DFT results

formula, symmetry, functional, remark, result
Ba2Pt4In3Sn, P-4m2, r2SCAN meta-GGA, -, imaginary dielectric function ε2 (interband only) at 3 eV 7.3; imaginary dielectric function ε2 (interband only) at 5 eV 5.7
Ag5IrSc6, "Cmmm, No. 65", r2SCAN meta-GGA, -, electronic density of states at the Fermi level N(EF) 0.68 per eV per atom
Sn3Ag3Sc2, "Pmmm, No. 47", r2SCAN meta-GGA, -, ratio of absorption cross-section to particle volume for a small sphere suspended in water at wavelengths of 400 to 700 nm 16 μm²/μm³; ratio of absorption cross-section to particle volume for a small sphere suspended in water at wavelengths of 700 to 1350 nm 4.4 μm²/μm³
La2MoO6, I41/acd, r2SCAN meta-GGA, -, ∂Eg/∂p -47.6 meV/GPa; calculated hydrostatic deformation potential of the gap (dE_g/dlnV) 4.93 eV; calculated V(∂Eg^dir/∂V) 4.04 eV; incompressibility K 104 GPa
ZnNiTiO9P2, "Pnma, No. 62", r²SCAN+U shifted to the HSE06 gap, -, "direct absorption edge (α = 1 μm⁻¹) 4.89 eV; calculated E_onset − Eg 0.11 eV; direct absorption edge (α = 10 μm⁻¹) 5.36 eV; α_dir(589 nm) 0.00 per μm; ideal solar cell efficiency η (thickness L = 0.5 μm, direct absorption) 0.0 %"
SnAl3Au4Sr2, "P-4m2, No. 115", r2SCAN meta-GGA, "metallic, and in good metals electrons carry most of the heat", bulk-to-shear modulus ratio 2.77; longitudinal acoustic velocity 3.65 km s⁻¹; transverse sound velocity 1.80 km s⁻¹; Debye velocity 2.02 km s⁻¹; Debye temperature TD 215 K; minimum phonon thermal conductivity 0.51 W m-1 K-1
Cs4PdP2S8, P-1, r²SCAN+rVV10, -, P–S nearest-neighbor distance 2.00 Å; Pd–S nearest-neighbor distance 2.34 Å; Cs–S nearest-neighbor distance 3.46 Å
Sc3P2Se, P-3m1, r2SCAN meta-GGA, -, stiffness coefficient c11 185 GPa; stiffness coefficient c12 48.9 GPa; stiffness coefficient c13 57.9 GPa; stiffness coefficient c33 170 GPa; stiffness coefficient c44 77.7 GPa; stiffness coefficient c14 16.1 GPa